DFT results

Q: What does PBEsol on HSE06 geometries give for Sc on Al's site next to a vacancy of N in wurtzite AlN (P63mc) (charge 0, spin 1/2, about Cs symmetry, nucleus: Al with 4 N at 1.86 to 1.90 Å, 3.26 Å from the atom with the most spin, mean of 2 alike) (remark: the sign means little, as η is near 1)?
A: The aluminum-27 nuclear quadrupole coupling eQV_zz/h is 2.26 MHz.

Task: estimate the DD-PBE0 on HSE06 geometries result for Na incorporated on the Al sublattice in corundum (aluminium oxide) (charge +1, spin 3/2, about C3 symmetry, nucleus: Al with 6 O at 1.85 to 1.97 Å, 2.92 Å from the atom with the most spin, mean of 3 alike) (remark: the ground state is unsure).
Answer: aluminum-27 nuclear quadrupole coupling eQV_zz/h 1.22 MHz and N↑ − N↓ in the atom's Voronoi cell -0.003 electrons